Computed values

With HSE06, we obtain for trigonal SrMg2N2 [P-3m1] a computed E_g (direct) of 2.97 eV and a computed SOC-corrected band gap of 2.96 eV.
Calculations on SrTi2O5 [Pmmn] with HSE06 yield a magnetization M of 0.0 μB/atom.